compound & symmetry & system & functional & result \\
\hline
monoclinic GaIn2Sb3 & Pm, #6 & ε = +3% along [001], all other strain components zero & PBE & avg. NN distance r_NN 2.801 Å; distance from indium to the closest atom in its first coordination shell 2.843 Å; maximum distance from In to its first-shell neighbors 2.932 Å \\
In3Ga5Se8 & - & sheet, +2% biaxial strain in its plane & LDA & avg. NN distance r_NN 2.483 Å; thickness between the outermost atoms 5.166 Å; distance from indium to the closest atom in its first coordination shell 2.554 Å; maximum distance from In to its first-shell neighbors 2.708 Å \\
fluorite-type tin dioxide & - & in the ZrO2 lattice & LDA & avg. NN distance r_NN 2.180 Å; avg. NN distance at the Sn site (8 neighbors) 2.180 Å \\
monoclinic Ga3LuO6 & Cm, #8 & - & PBE & avg. NN distance r_NN 1.899 Å; unit cell dimension a 11.83 Å; lattice parameter b 3.261 Å; length of lattice vector c 7.044 Å; lattice parameter β (conventional cell) 110.4 degrees \\
tetragonal K2Cs3Cl5 & P4/mmm, #123 & in the Cs3Rb2Cl5 lattice & PBE & avg. NN distance r_NN 3.543 Å; avg. NN distance at the K site (8 neighbors) 3.486 Å \\
monoclinic Ni3Pd2PtSi3 & Pm, #6 & +2% (001) biaxial strain, out-of-plane dimension fixed & PBE & avg. NN distance r_NN 2.381 Å; distance from palladium to the closest atom in its first coordination shell 2.334 Å; maximum distance from Pd to its first-shell neighbors 3.032 Å \\
trigonal Ga2Hg2Se3Te & P3m1, #156 & in the In2Ga2Se3Te lattice & PBE+D3(BJ) & avg. NN distance r_NN 2.640 Å; avg. NN distance at the Hg site (4 neighbors) 2.825 Å \\
cubic CsO4Cl & - & +2.4% (001) biaxial strain, out-of-plane dimension fixed & PBE & avg. NN distance r_NN 1.791 Å; distance from cesium to the closest atom in its first coordination shell 3.412 Å; maximum distance from Cs to its first-shell neighbors 3.503 Å \\
Ba3Cd2Sb4 & C2/m & +2% uniaxial strain along [010], other dimensions held & PBE & avg. NN distance r_NN 3.160 Å; distance from barium to the closest atom in its first coordination shell 3.484 Å; maximum distance from Ba to its first-shell neighbors 3.852 Å \\
tetragonal IrRuO4 & P-421m, #113 & +3% (110) biaxial strain, out-of-plane dimension fixed & r2SCAN & avg. NN distance r_NN 1.991 Å; distance from oxygen to the closest atom in its first coordination shell 1.955 Å; maximum distance from O to its first-shell neighbors 2.057 Å \\
HfTi3O8 & C222 & +4.5% biaxial strain in the (010) plane, other dimensions held & PBEsol & avg. NN distance r_NN 2.014 Å; distance from titanium to the closest atom in its first coordination shell 1.986 Å; maximum distance from Ti to its first-shell neighbors 2.055 Å \\
ScGe2SbTe5 & P3m1 & +3% biaxial strain in the (0001) plane, other dimensions held & rev-vdW-DF2 & avg. NN distance r_NN 2.975 Å; distance from germanium to the closest atom in its first coordination shell 2.960 Å; maximum distance from Ge to its first-shell neighbors 3.149 Å \\
cubic rubidium hexafluorosilicate & Fm-3m, #225 & ε = +1% along [111], all other strain components zero & PBEsol & avg. NN distance r_NN 1.992 Å; distance from rubidium to the closest atom in its first coordination shell 3.002 Å; maximum distance from Rb to its first-shell neighbors 3.023 Å \\
hexagonal Co3Ti3Ge2Si & P-6, #174 & +3% (10-10) biaxial strain, out-of-plane dimension fixed & PBE & avg. NN distance r_NN 2.463 Å; distance from germanium to the closest atom in its first coordination shell 2.411 Å; maximum distance from Ge to its first-shell neighbors 2.743 Å \\
tetragonal NiCo2Ti & P4/mmm, #123 & in the FeCo2Ni lattice & PBEsol & avg. NN distance r_NN 2.457 Å; avg. NN distance at the Ti site (12 neighbors) 2.462 Å \\
ReMoO6 & P4/mmm & +2.4% biaxial strain in the (001) plane, other dimensions held & PBEsol & avg. NN distance r_NN 1.905 Å; distance from molybdenum to the closest atom in its first coordination shell 1.917 Å; maximum distance from Mo to its first-shell neighbors 1.933 Å \\
CrWO6 & - & nanosheet & PBEsol & avg. NN distance r_NN 1.718 Å; thickness between the outermost atoms 6.086 Å; unit cell dimension a 3.581 Å; lattice parameter b 3.837 Å; avg. NN distance at the Cr site (5 neighbors) 1.834 Å \\
rhombohedral Bi2Co2Cu3Ag & R3m, #160 & in the AgCu3Co2Sn2 lattice & PBEsol & avg. NN distance r_NN 2.555 Å; average distance from the Bi site to its first coordination shell 2.726 Å \\
ScBN2 & P3m1 & on the lattice of AlBN2 & rev-vdW-DF2 & avg. NN distance r_NN 1.755 Å; average distance from the Sc site to its first coordination shell 1.929 Å \\
tetragonal NbCrHfN3 & I4mm, #107 & in the HfTiNbN3 lattice & PBE & avg. NN distance r_NN 2.097 Å; avg. NN distance at the Cr site (6 neighbors) 2.211 Å \\
tetragonal Nb5Ge3 & I4/mcm, #140 & -4.5% (110) biaxial strain, out-of-plane dimension fixed & PBE & avg. NN distance r_NN 2.560 Å; distance from germanium to the closest atom in its first coordination shell 2.472 Å; maximum distance from Ge to its first-shell neighbors 2.879 Å \\
monoclinic AlIn6As5Sb2 & Cm, #8 & ε = +1% along [010], all other strain components zero & PBEsol & avg. NN distance r_NN 2.623 Å; distance from antimony to the closest atom in its first coordination shell 2.675 Å; maximum distance from Sb to its first-shell neighbors 2.814 Å \\
trigonal Bi2LaLi3 & P-3m1, #164 & +2% (0001) biaxial strain, out-of-plane dimension fixed & PBEsol & avg. NN distance r_NN 2.958 Å; distance from lanthanum to the closest atom in its first coordination shell 3.339 Å; maximum distance from La to its first-shell neighbors 3.813 Å \\
orthorhombic SnTiSr2O6 & Pmm2, #25 & in the Ba2TiSnO6 lattice & PBEsol & avg. NN distance r_NN 2.097 Å; avg. NN distance at the Sr site (12 neighbors) 2.882 Å \\